Simulation summary

When the (101) surface of Zr2Ir [I4/mcm] (8.5 Å film) is calculated with r²SCAN (remark: doubtful: it includes the strain energy of another functional's geometry), the surface energy is 1.83 J/m2.

When a (100) slab of PdPtGeSi [Pmn21] (7.1 Å thick film) is calculated with GGA-PBE (remark: doubtful: it includes the strain energy of another functional's geometry), the surface energy is 1.37 J/m2.

When the (010) surface of Sc2AlN3 [C2/c] (13.9 Å film) is calculated with vdW-DF-cx (remark: doubtful: it includes the strain energy of another functional's geometry), the surface energy is 3.04 J/m2.

We ran PET-OMat-S (machine-learned potential) on a (010) slab of ordered In0.5Al0.5N [Cm] (6.6 Å thick film) and found that its surface energy is 1.53 J/m2.

We ran SevenNet-0 (machine-learned potential) on the (11-20) surface of O3-NaTiO2 [R-3m] (4.5 Å film) and found that its surface energy is 0.91 J/m2.

When a (001) slab of HfGeO4 [P2/c] (4.9 Å thick film) is calculated with WC (remark: doubtful: it includes the strain energy of another functional's geometry), the surface energy is 1.27 J/m2.

When a (11-20) slab of CdMnSe2 [R3m] (6.4 Å thick film) is calculated with MACE-MPA-0+D3(BJ) (machine-learned potential), the surface energy is 0.58 J/m2.

We ran PET-OMAD-S (machine-learned potential) on a (100) slab of TaNbO5 [Pmn21] (9.6 Å thick film) and found that its surface energy is 0.81 J/m2.